Computed values

We ran transition-state theory with Eckart tunneling on ωB97M-V//ωB97X-D3(BJ) on the gas-phase reaction Si(CH3)3(OCH3) + SiF(OSiH3)3 → SiF(CH3)3 + Si(OCH3)(OSiH3)3 (second reactant: a molecular model of a fluoride; surface modeled: silica) (remark: not checked against measurements) and found that its base-10 logarithm of the limiting high-pressure rate constant k∞ in cm³ molecule⁻¹ s⁻¹ at 100 °C is -29.6, its base-10 logarithm of the limiting high-pressure rate constant k∞ in cm³ molecule⁻¹ s⁻¹ at 200 °C is -26.9, its base-10 logarithm of the limiting high-pressure rate constant k∞ in cm³ molecule⁻¹ s⁻¹ at 300 °C is -25.2 and its base-10 logarithm of the limiting high-pressure rate constant k∞ in cm³ molecule⁻¹ s⁻¹ at 400 °C is -23.9.
We ran r2SCAN + T-matrix and Boltzmann transport on a gold dopant on a gallium site in β-gallium sesquioxide (octahedrally coordinated Ga site, charge state +2, 1×10²⁰ defects per cm³, excluding scattering by free carriers, lattice constants a > c > b) (remark: this method missed its lab check on dopants that give free carriers; the defect's scattering is probably a little low) and found that its lattice thermal conductivity along the a axis at 300 K is 12.2 W m-1 K-1, its phonon thermal conductivity in the b direction at 300 K is 19.1 W m-1 K-1 and its lattice thermal conductivity κL along c* at 300 K is 15.7 W m-1 K-1.
When the reaction Si-C + H2S → Si-SH + H-C of one molecule with one Si-C bond in a-SiCN:H (39 at.% H, Si₃₆N₂₂C₂₈H₅₄) (in the TS for one 1.92 Å bond picked for low TS energy, with 2 N and 2 C on the attacked Si and 1 H and 3 Si on the leaving C, whose other bonds make 93°, 102° and 146° with the reacting bond) is calculated with r2SCAN+rVV10 (remark: the glass is a bond-switching model; a higher saddle may lie on the way), the Bader atomic charge Q of the attacked silicon centre is 2.79 e, the partial charge (Bader) on the leaving C is -1.74 e, the net Bader charge on the reacting molecule's S is -0.55 e and the Bader charge on the transferred H atom is 0.20 e.
When an isolated neutral Si–Rb atom pair (lowest-energy state found, with respect to the isolated atoms) is calculated with scalar-relativistic MP2 (remark: not checked against measurements), the energy relative to the separated atoms at R = 0.3 Å is 3930.3 eV, the energy relative to the separated atoms at R = 0.35 Å is 2689.8 eV, the energy relative to the separated atoms at R = 0.4 Å is 1928.1 eV, the energy relative to the separated atoms at R = 0.45 Å is 1431.4 eV, the energy relative to the separated atoms at R = 0.5 Å is 1073.3 eV and the energy relative to the separated atoms at R = 0.6 Å is 605.5 eV.
When the reaction RuO4 → RuO3* + O* at a full inhibitor layer of trichloro(propyl)silane (bound by Si(nPr)Cl3 → SiC3H7Cl2* + Cl*; 1.7 per nm²) on clean (100)-oriented TiN surface (in-plane cell area 1.78 nm²) is calculated with optB88-vdW//r2SCAN+rVV10 (remark: not checked against measurements; its electronic state is in doubt), the apparent activation energy relative to the separated reactants is -3.91 eV, the activation barrier from the adsorbed state is 1.57 eV, the ETS(inhibited) − ETS(uninhibited), each at its best site is 2.16 eV and the ΔE_rxn (separated reactants → adsorbed products) is -4.25 eV.
When intermetallic BaAg₅ in P6/mmm is calculated with DFT-PBEsol (remark: not checked against measurements), the SF, summed over both spins is 21.2 Å⁻², the mean Fermi velocity vF is 7.06 ×10⁵ m/s and the Fermi-level DOS per atom is 0.634 states/(eV atom).
We ran transition-state theory on r2SCAN+rVV10 on the reaction Al-O + NH3 → Al-NH2 + H-O of one molecule with one Al-O bond in amorphous HfAl₂O₅ network (at one typical 1.79 Å bond of the attacked AlO4 unit, leaving O shared by 1 Al and 2 Hf, its other bonds at 120° and 128° to this one) (remark: not checked against measurements; a learned potential made the glass; other bonds change too; may be several orders of magnitude too high; the search is unsure in glasses with a metal; includes the molecule's move from another atom, where it may react more easily; rough, as the saddle's unstable mode wasn't resolved; the attacked bond doesn't fully break; a higher saddle may lie on the way; no tunnelling or back reaction) and found that its log₁₀ of the elementary-step rate constant in s⁻¹ once the molecule has reached the bond, at 25 °C is -29.0.
We ran transition-state theory on HSE06-D3(BJ)//r2SCAN+rVV10 on (dimethylamino)trimethylsilane adsorbed on dried amorphous SiO₂ surface exposing strained Si sites (free OH density 1.4 nm⁻²) (1.45 nm² slab cell, gas phase at 10 Pa) (remark: not checked against measurements; one patch of a glass that a learned potential made; the slab has a lower form) and found that its log10 θeq of the intact molecule at 250 °C, neglecting reactions is -0.1.
We ran r2SCAN with HSE06 band edges on Si on Ga's site in ZnInGaO4 in R3m (remark: a further charge may be stable; this method missed its lab check) and found that its highest thermodynamically stable charge state is 1 e and its lower limit of the stable charge states is 0.00 e.
We ran PBEsol ΔSCF on r2SCAN+rVV10 geometries on an F atom (bonded to C, and to Zr of the surface) of intact adsorbed hexafluoroacetylacetone (enol) on clean (1̄11)-oriented monoclinic ZrO₂ surface (θ = 0.75 nm⁻²) (remark: its lab check passed, but had no case like this; at best metastable, as a reacted form is lower) and found that its F 1s core-electron binding energy (CEBE) from the adsorbate-free substrate's vacuum level on a scale anchored to one measured line is 692.67 eV.
We ran r2SCAN on HSE06 geometries on interstitial oxygen in monoclinic hafnium(IV) oxide (charge -1, spin 1/2, about C1 symmetry, nucleus: Hf with 7 O at 2.05 to 2.25 Å, 3.17 Å from the atom with the most spin) (remark: this charge is never the stable one) and found that its integrated spin magnetization in the atom's Voronoi volume is -0.006 electrons.
When randomly placed H atoms on N sites in TaN in P-6m2 (11.8 per 100 lattice sites, or 24% of the N sites) is calculated with r2SCAN on PBEsol geometries (remark: many defects may have changed form on relaxing; not fully relaxed), the Fermi-level DOS per atom is 0.25 states/(eV atom).
When the gas-phase reaction WBr4 + H2 → WHBr3 + HBr is calculated with ωB97M-V//PBE0-D3(BJ) (remark: not checked against measurements), the ΔH_rxn at 298 K is 99.6 kJ mol⁻¹, the Gibbs energy change on reaction at 298 K and 1 bar is 86 kJ mol⁻¹, the Gibbs energy change on reaction at 500 K and 1 bar is 76 kJ mol⁻¹ and the Gibbs energy change on reaction at 700 K and 1 bar is 65 kJ mol⁻¹.
We ran DFT-r2SCAN on an O atom (bonded to 3 In and 1 Ga; to 2 In and 1 Ga without the defect; 3.89 Å from the defect) at an O vacancy (charge +2; the missing O was bonded to 2 In and 2 Zn; nearest metals Zn at 2.2 Å, Zn at 2.7 Å, In at 2.9 Å, Ga at 3.1 Å and Ga at 3.1 Å) in In-Ga-Zn oxide (amorphous, 3:1:1 metal atomic ratio) (remark: not checked against measurements; a learned potential made the glass; without the cell's charged background, about 0.2 eV higher per unit of positive charge; with the core hole its sign may differ) and found that its initial-state O 1s binding energy relative to the average for oxygen in the defect-free film is 0.04 eV and its change in the atom's initial-state O 1s binding energy on introducing the defect is 0.25 eV.
We ran DFT-r2SCAN on (O₂)_i in amorphous In–Ga–Zn–O (In:Ga:Zn = 1:1:2) (charge -2, as a peroxide ion, with O bonded to Zn at 1.98 Å, Zn at 1.99 Å, and O bonded to In at 2.15 Å, In at 2.24 Å) (remark: a learned potential made the glass) and found that its O–O bond distance is 1.492 Å, its ω_max of the defect (harmonic, host fixed) is 877 cm^-1 and its mean Bader atomic charge QB of the specified O atoms is -0.70 e.
We ran DFT (LDA) on monoclinic ZrO₂ in P21/c symmetry with an Ce fraction of 6.25% on the cation sites, dopants occupying neighbouring cation planes in turn, the planes normal to c of the polar phase (supercell of Zr₃₀Ce₂O₆₄, σij = 0 for all components) (remark: not checked against measurements) and found that its average ion-clamped dielectric constant ε∞ is 5.44.
When an unsupported (111) film with a thickness of 1.73 nm, made of nickel monoaluminide (NiAl) in Pm3̄m (21-atomic-layer slab, Al termination on both surfaces, 300 K, current ∥ [12̄1]) is calculated with RPBE on rescaled r2SCAN geometries (remark: not checked against measurements), the Sharvin conductance per unit width is 16.5 G₀/nm, the area-specific ballistic conductance G_bal/A is 0.724 ×10¹⁵ S/m², the ballistic G/A as a fraction of the bulk value is 0.714 and the conductivity relative to bulk at the same constant relaxation time is 0.592.
We ran r2SCAN with HSE06 band edges on Se on Ge's site in zinc-blende GeSi in F-43m and found that its zero-phonon transition energy for electron capture by the q = +2 defect is 0.75 eV.
We ran transition-state theory on rev-vdW-DF2//r2SCAN+rVV10 on the reaction C3H9Si* + H2O → C3H10OSi + H* at a full inhibitor layer of (dimethylamino)trimethylsilane (bound by SiMe3(NMe2) → SiC3H9* + C2H6N*; 1.3 per nm²) on clean C54-TiSi₂(001) surface (1.57 nm² slab cell, gas phase at 10 Pa) (remark: r2SCAN+rVV10 missed its lab check on layers' densities and losses; a higher saddle may lie on the way; the slab has a lower form) and found that its Arrhenius activation energy at 250 °C, relative to the adsorbed state is 0.35 eV, its lg(k/s⁻¹) for the reaction starting from the adsorbed state, 250 °C is 8.5 and its log10 of the reactive sticking coefficient at 250 °C is -1.9.
We ran DFT-HSE06 on Mg adsorbed on free-standing single-layer h-BN (remark: lacks dispersion, which matters here; such sites, shapes and spins missed their lab check) and found that its distance from Mg to the nearest B atom, charge state q = 0 is 4.18 Å and its Bader net charge on magnesium in charge state 0 is 0.04 e.
We ran DFT-PBEsol on a single Ru adatom at an A step (with a square microfacet), with Ge in every third site of its edge, of Ru(0001) (remark: the same calculation in r2SCAN+rVV10 missed its lab check on metal adatoms; functionals disagree on its spin; the added element's arrangement is assumed) and found that its ΔE_ads at the bottom of the step, from the free atom (negative for exothermic adsorption) is -7.342 eV.
We ran rev-vdW-DF2//r2SCAN+rVV10 on the reaction HfH2* + 2 F* → Hf vacancy + HfH2F2(g) at a top Hf atom (originally bonded to 6 F) on HfF₄ in amorphous form (1.39 nm² slab cell) (remark: not checked against measurements; one site of one small amorphous model) and found that its desorption energy (E_des) of the etch product is 2.69 eV.
When gaseous Me2S2 (name: dimethyl disulfide) is calculated with ωB97M-V without VV10//ωB97X-D3(BJ) (remark: not checked against measurements), the mean electronic polarisability at zero frequency is 10.5 Å³.
We ran DFT-PBEsol on diffusion of interstitial molybdenum in 4H-carborundum (path: the lowest for long-range travel within one plane, charge +1) (remark: a rival form or path lies close; the supercell may bias an open shell's anisotropy; not checked against measurements) and found that its rate of change of the diffusion barrier with equibiaxial tensile strain in the (001) plane is 18 meV/%, its minimum strain derivative of the migration barrier over orientations, uniaxial stress along [100] (tensile strain positive) is -57 meV/% and its max. dE_m/dε over orientations (uniaxial stress ∥ [100], tensile ε > 0) is 57 meV/%.